[r2SCAN+D4] trigonal Sb6Te7Se2 in P-3m1: average volume per atom = 31.7 Å^3/atom
[r2SCAN] tetragonal YCo4P2 in P42/mnm: mass per unit volume = 7.12 g/cm^3, crystal binding energy relative to isolated atoms = 4.95 eV per atom, DOS(E_F) = 0.52 per eV per atom
[r2SCAN] delafossite CuCrO2: bulk modulus B_0 = 173 GPa [expt.: bulk modulus = 156 GPa (delafossite, powder, 298 K, 3rd-order Birch-Murnaghan fit, high-pressure XRD)]
[PBEsol] cubic CaNi4Zn in F-43m: mass per unit volume = 7.18 g/cm^3, DOS(E_F) = 1.28 per eV per atom
[r2SCAN] NaGdCuI5 in C2: computed band gap = 1.69 eV
[r2SCAN] orthorhombic KInSn2 in Cmcm: mass per unit volume = 4.79 g/cm^3, decomposition energy ΔE_d (compound minus competing phases) = 93 meV per atom, crystal binding energy relative to isolated atoms = 2.61 eV per atom, DOS(E_F) = 0.28 per eV per atom
[r2SCAN] tetragonal TiVB4 in I-4m2: formation energy per atom = -0.92 eV per atom
[r2SCAN] cubic KPtCrF6 in F-43m: mass per unit volume = 4.81 g/cm^3, decomposition energy ΔE_d (compound minus competing phases) = 223 meV per atom, crystal binding energy relative to isolated atoms = 4.05 eV per atom
[HSEsol] tetragonal AlBAs2 in I-42d: average volume per atom = 17.5 Å^3/atom
[r2SCAN+rVV10] rhombohedral RbNaNi2F6 in R32: average volume per atom = 12.5 Å^3/atom
[r2SCAN+U+rVV10] monoclinic NaMn2O3(OH) in Pc: average volume per atom = 10.0 Å^3/atom
[PBEsol, quasi-harmonic to first order] tetragonal VRuRhZn in P4/nmm: mean linear thermal expansivity at 300 K calculated with the PBEsol functional = 8.2 10⁻⁶/K, average α_L (PBEsol, 300–1000 K) = 8.7 10⁻⁶/K, average Grüneisen parameter at 300 K (PBEsol) = 2.00
[r2SCAN+U] monoclinic Li2Ni3RhO6 in C2/m: mass per unit volume = 5.93 g/cm^3, decomposition energy ΔE_d (compound minus competing phases) = 19 meV per atom
[r2SCAN] monoclinic Ho4OsCu3 in Pm: mass per unit volume = 10.34 g/cm^3, decomposition energy ΔE_d (compound minus competing phases) = 5 meV per atom, DOS(E_F) = 0.62 per eV per atom
[HSE06] orthorhombic BaVS3 in Cmc21: computed band gap = 1.39 eV
[HSE06] hexagonal LiCa2AuP2 in P-6m2: computed band gap = 0.37 eV
[HISS] monoclinic Zr2I3Cl in P21/m: computed HISS band gap = 0.50 eV, computed difference between the lowest direct and fundamental band gaps (E_dir − E_g) in HISS = 0.06 eV
[r2SCAN] CsLiCdS2 in P3m1: average volume per atom = 26.2 Å^3/atom
[r2SCAN] monoclinic NiRuAs4 in C2/m: mass per unit volume = 7.62 g/cm^3, crystal binding energy relative to isolated atoms = 4.06 eV per atom
[r2SCAN+U] rhombohedral K6Lu5VO12 in R3m: magnetic moment per atom = 0.00 μB per atom
[r2SCAN] GdHg4Cd3 in Im-3m: mass per unit volume = 11.34 g/cm^3, decomposition energy ΔE_d (compound minus competing phases) = 54 meV per atom, crystal binding energy relative to isolated atoms = 1.30 eV per atom, DOS(E_F) = 0.41 per eV per atom
[r2SCAN] hexagonal Pb3Th2Si3O13 in P63: average volume per atom = 14.3 Å^3/atom
[r2SCAN linear response, mean field] WMoCl6 in R3, transition: Curie: T_C^MFA (linear response) = 470 K
[DD-RSH-CAM with spin-orbit coupling] cubic Tl2SeCl6 in Fm-3m: computed bandgap difference (lowest direct − fundamental, DD-RSH-CAM) = 0.24 eV